{"compound": "Si-I", "system": "defect pair of a N interstitial and a C substitutional, charge +1, Cs symmetry, local vibrational mode: the 2nd highest of 5", "method": "DFT-r2SCAN", "proportion of the vibrational mode's kinetic energy localised on the nitrogen of the defect": 0.78, "fraction of the mode's kinetic energy on a Si atom 1.80 Å from the defect's N atom (larger fraction of 2 such atoms)": 0.10, "fraction of the mode's kinetic energy on a Si atom 1.80 Å from the defect's N atom (smaller fraction of 2 such atoms)": 0.10, "tilt of the defect N atom's oscillation direction away from ⟨110⟩ [degrees]": 0}
{"compound": "monoclinic HfO2", "system": "Si replacing Hf, charge -1, C1 symmetry, local vibrational mode: the highest of 2, mainly a stretch of O-Si", "method": "DFT-r2SCAN", "modal KE fraction (O neighbour, 1.67 Å from defect Si)": 0.69, "proportion of the vibrational mode's kinetic energy localised on the silicon of the defect": 0.15, "modal KE fraction (O neighbour, 1.70 Å from defect Si)": 0.06}
{"compound": "4H-SiC", "system": "Si self-interstitial, 4H polytype, charge -2, C1 symmetry, local vibrational mode: the 3rd highest of 4 found about its light atoms, in a phonon gap", "method": "DFT-r2SCAN", "remark": "further local modes may be missing", "squared amplitude of the normalized mass-weighted eigenvector on a C atom 1.82 Å from the defect Si": 0.26, "squared amplitude of the normalized mass-weighted eigenvector on a C atom 1.89 Å from the defect Si": 0.12, "proportion of the vibrational mode's kinetic energy localised on the silicon of the defect": 0.11, "fraction of the mode's kinetic energy on a nearby C atom (larger contribution of 2 such atoms)": 0.11, "E_kin(atom)/E_kin(mode) for one Si at 2.03 Å from the defect Si": 0.07, "E_kin(atom)/E_kin(mode) for one Si at 2.36 Å from the defect Si": 0.04}
{"compound": "β-Si3N4", "system": "defect pair of Mg replacing Si and C replacing Si, charge 0, C1 symmetry, local vibrational mode: the 3rd highest of 4 found about its light atoms, mostly of atoms other than the defect's C, in a phonon gap", "method": "DFT-r2SCAN", "remark": "further local modes may be missing", "modal KE fraction (N neighbour, 1.42 Å from defect C)": 0.03}